Computed values

| Compound | Symmetry | System | Functional | Calculated electronic band gap [eV] |
|---|---|---|---|---|
| SnHgS2 | P-1 | (100) surface, 3.7 Å film | HSE06 | 0.00 |